rubidium potassium calcium arsenide (RbKCa₂As₂) [P4mm] was studied in hybrid DFT (HSE06), where its calculated VBM–CBM gap equals 2.07 eV. B2 TiCu [Pm3̄m] was studied in DFT (r2SCAN), where its calculated VBM–CBM gap equals 0.00 eV.